Mg$_2$AuCu [P4/mmm] by PET-OMAD-S (machine-learned potential) -> modulus of rigidity (Hill average) 31.58 GPa, Young's modulus (Voigt–Reuss–Hill average) 83.63 GPa, elastic stiffness constant C$_{11}$ 135.6 GPa, elastic stiffness constant C$_{12}$ 25.93 GPa, elastic stiffness constant C$_{13}$ 74.16 GPa, elastic stiffness constant C$_{33}$ 94.33 GPa
V3Cu [Cmmm], at 10 GPa by r²SCAN -> V/N 12.2 Å^3/atom
Al5As4Sb [I-4m2], -1% uniaxial strain along [001] by PET-OMat-S+D3(BJ) (machine-learned potential) -> energy difference ΔE with respect to the unstrained lattice 0.490 meV/atom, uniaxial stress σ (positive in tension) -0.640 GPa
TaMn$_4$Os [F$\bar{4}$3m] by HSE06 -> density of states within about 0.2 eV of the Fermi energy 0.485 states/eV per atom, modulus of rigidity (Hill average) 126.6 GPa, Young's modulus (Voigt–Reuss–Hill average) 333.6 GPa, elastic stiffness constant C$_{11}$ 451.3 GPa, elastic stiffness constant C$_{12}$ 232.7 GPa, elastic stiffness constant C$_{44}$ 139.6 GPa
AuCuGa$_2$O$_4$ [P$\bar{6}$m2] by PBEsol -> calculated energy gap 0.25 eV
Hf$_2$SnN MAX phase [P6$_3$/mmc] by PBEsol -> bulk modulus K 162 GPa
ordered Cd$_{0.25}$Zn$_{0.75}$Se$_{0.5}$Te$_{0.5}$ [R3m], uniaxial strain ε = +1.5% along [11$\bar{2}$0] by PBEsol -> V/N 26.7 Å^3/atom
KTe [P6$_3$/mmc] by Hartree-Fock (remark: without LO-TO splitting) -> ω$_{max}$(Γ) 193 cm^-1
CrRh3 [Pm-3m] by rVV10 -> E$_f$ -0.10 eV/atom
GeNb$_3$C$_3$Sn [R3m] by HSE06 -> calculated energy gap 0.00 eV
Ga$_3$PSb$_2$ [P3m1], 2 GPa by r²SCAN -> V/N 25.1 Å^3/atom
Be3MgSeTe3 [R3m] by r2SCAN+rVV10+SOC -> V/N 23.5 Å^3/atom